Computed values

GaAs, titanium substituting for gallium (Ti_Ga), charge 0, spin 1/2, about D2d symmetry by DD-PBE0 on HSE06 geometries -> summed spin population Σρ(As) -0.01 electrons, summed spin population Σρ(Ga) 0.06 electrons, summed spin population Σρ(Ti) 0.94 electrons